Computed values

[HISS] Al on Ga's site with added H near the interface of amorphous Al2O3 on β-Ga2O3(-201), 2.3 Å into the β-Ga2O3 from interface 1 (remark: one site in one model; shallow levels aren't counted; its depth differs with its charge): stable charge across the gap of β-Ga2O3 = 1 e